DFT results

B3LYP-D4/C-PCM with no outer waters run on aqueous [FeI2(H2O)4]⁺, octahedral, sextet finished: O–H bond length for the most positively charged H = 0.972 Å, ZPVE = 262.8 kJ mol⁻¹, coordination number of the Fe center = 6
B3LYP-D4/C-PCM with no outer waters run on [Fe(C5H7O2)2(H2O)2]⁺ in aqueous solution, octahedral, sextet, ligand bound by 4 carbonyl O; ligand, in any protonation state: acetylacetonate finished: O–H bond length for the most positively charged H = 0.972 Å, ZPVE = 714.3 kJ mol⁻¹, coordination number of the Fe center = 6
B3LYP-D4/C-PCM with no outer waters run on aqueous species TeO(H3SiO4)2(OH)3⁻, octahedral, singlet, ligand bound by 2 O, protonated at O ×6; ligand, in any protonation state: silicate finished: O–H bond length for the most positively charged H = 0.970 Å, ZPVE = 366.4 kJ mol⁻¹, coordination number of the Te center = 6
B3LYP-D4/C-PCM with no outer waters run on aqueous species Ca(C3H2O4)(OH)(H2O)5⁻, capped trigonal prismatic, singlet, ligand bound by 1 carboxyl O; ligand, in any protonation state: malonate finished: O–H bond length for the most positively charged H = 0.969 Å, ZPVE = 490.5 kJ mol⁻¹, coordination number of the Ca center = 7
B3LYP-D4/C-PCM with no outer waters run on [Hg(NH2OH)2(H2O)3]²⁺ dissolved in water, distorted square pyramidal, singlet, ligand bound by 2 amine N, protonated at O on N ×2; ligand, in any protonation state: hydroxylamine finished: O–H bond length for the most positively charged H = 0.970 Å, ZPVE = 413.8 kJ mol⁻¹, coordination number of the Hg center = 5
B3LYP-D4/C-PCM with no outer waters run on [Ce(C10H13N2O8)(H2O)2] dissolved in water, distorted dodecahedral, doublet, ligand bound by 2 amine N and 4 carboxyl O, protonated at carboxyl O; ligand, in any protonation state: ethylenediaminetetraacetate finished: O–H bond length for the most positively charged H = 0.978 Å, ZPVE = 774.3 kJ mol⁻¹, coordination number of the Ce center = 8
B3LYP-D4/C-PCM with no outer waters run on aqueous [Hg(CH2N5)2(H2O)2], distorted seesaw, singlet, ligand bound by 2 ring N; ligand, in any protonation state: 5-aminotetrazolate finished: O–H bond length for the most positively charged H = 0.970 Å, ZPVE = 403.7 kJ mol⁻¹, coordination number of the Hg center = 4